Computed values

Formula  Symmetry  Functional  Result
Y4CoAg3  P4/mmm  r2SCAN meta-GGA  magnetization 0.059 T; spin polarization at E$_F$ -2 %
SrCu$_3$Mn$_4$O$_{12}$  No. 204  r²SCAN+U  bulk elastic modulus 213 GPa
LiCuSe  No. 62  r2SCAN meta-GGA  minimum copper–selenium bond distance d$_{min}$ 2.49 Å; minimum lithium–selenium bond distance d$_{min}$ 2.58 Å
NiCr$_3$O$_6$  No. 146  r²SCAN+U shifted to the HSE06 gap  calculated blueshift of the absorption onset from the bandgap 0.09 eV; photon energy hν at the 10 per micron onset of direct absorption 1.63 eV; direct contribution to the absorption coefficient at 589 nm 23 per μm; photovoltaic efficiency limit of a 0.5 μm film from direct optical transitions 28.2 %